DFT results

Task: estimate the perturbation theory (r²SCAN) result for tetragonal AuBI₄ [P4̄2c] (temperature: 300, bands: hse06, carriers: holes, doping: 19).
Answer: electronic permittivity, as AMSET was given it 5.0